Simulation summary

CrB-type niobium monoboride [Cmcm]; DFT (PBEsol); modulus of rigidity (G): 212 GPa; Young's modulus of elasticity: 507 GPa
La2In3Ge3 [Cm], no spin; r2SCAN meta-GGA; ρ: 6.76 g/cm³; cohesive energy (E$_{coh}$): 3.84 eV atom⁻¹; DOS at E$_F$: 0.383 per eV per atom
Ni$_3$Nb$_4$ [P6/mmm]; r2SCAN meta-GGA (remark: the magnetic order is undecided); maximum magnetic moment on an individual atom: 0.19 μ_B; μ$_{0M}$: 0.00 T; abs((N_↑ − N_↓)/(N_↑ + N_↓)) at E$_F$: 0.00 %; energy advantage of parallel spin alignment over the best alternative arrangement: -3 meV per magnetic atom
AlInCu$_2$TeS$_3$ [P1]; AMSET without the carriers' screening of phonons (r²SCAN's bands fitted to HSE06's, with spin-orbit coupling); fraction of hole scattering due to polar phonons in the pure crystal at 600 K: 95 %; p-type power factor anisotropy at 600 K (AMSET, best-axis peak over worst-axis value at the same doping): 1.1; maximum p-type power factor along the best axis at 600 K from AMSET: 17.8 μW/(cm K²); AMSET-predicted p-type electrical conductivity at a carrier density of 10¹⁹ cm⁻³ and T = 600 K: 17 S/cm; AMSET carrier mobility at a p-type doping level of 10¹⁹ cm⁻³ and T = 600 K: 11 cm² V⁻¹ s⁻¹
Al$_2$GaTi [P4/mmm], spin-orbit: if heavy; r²SCAN with the coupling to phonons; r2SCAN electronic specific heat coefficient γ, including any spin-orbit correction: 7.37 mJ/(mol K²)
GaHf$_3$N(011) surface [Cmcm]; r2SCAN meta-GGA; work function Φ: 3.74 eV
SnZnAg$_6$ [Pmm2]; r2SCAN meta-GGA; electrical resistivity due to phonon scattering at room temperature in the direction of highest conductivity, calculated with r²SCAN: 8.11 μΩ-cm; ρ$_{max}$/ρ$_{min}$ over crystal directions in r2SCAN: 1.48; Ziman resistivity ρ$_e$-ph at T = 77 K (r²SCAN): 2.14 μΩ-cm; phonon-limited (1/ρ)(dρ/dT) at room temperature from r2SCAN: 0.342 % per K; electron transport lifetime τ$_{tr}$ at room temperature (Drude model, r2SCAN): 9.4 fs; Drude plasma frequency calculated with r2SCAN: 7.22 eV
In5SnSb3Te [P1]; r2SCAN meta-GGA; mean atomic volume: 35.8 Å³ per atom
TaGdB$_4$(010) surface [Pbam]; r2SCAN meta-GGA; E$_{surf}$: 2.49 J/m²
CaRuRhSi2 [I-4m2]; r2SCAN meta-GGA; mean atomic volume: 16.7 Å³ per atom
Cu$_2$CaO$_4$ [I4$_1$/a], temperature: 300; HSE06 hybrid DFT; largest eigenvalue of the κ$_l$ tensor at room temperature (HSE06 + BTE): 18.65 W m⁻¹ K⁻¹; average isotopically pure lattice thermal conductivity at room temperature (BTE, HSE06): 14.92 W m⁻¹ K⁻¹; relative contribution of four-phonon processes to the scattering of heat-carrying modes at room temperature, from the Boltzmann transport equation with HSE06: 4.0 %; mean free path above which phonons carry half of the heat at room temperature (Boltzmann transport, HSE06): 54.1 nm; κ$_L$ along a at room temperature (HSE06, BTE): 12.80 W m⁻¹ K⁻¹; lattice thermal conductivity κ$_b$ at room temperature from HSE06 BTE calculations: 12.80 W m⁻¹ K⁻¹
W$_3$InMn$_2$Se$_8$ [Cm]; r²SCAN+U (remark: relaxed again into space group C2/m, with a volume 10% larger than its try's; without LO-TO splitting); maximum zone-center phonon frequency (no LO-TO splitting): 225 cm^-1